Simulation summary

diffusion of the Al self-interstitial along the Σ9 (221)[1-10] symmetric tilt grain boundary in CsCl-type NiAl / r²SCAN (remark: not checked against measurements; the defect's lowest form includes an antisite, and might come apart) / defect segregation energy, E_seg, from the NiAl bulk to the boundary (negative for attraction): -5.06 eV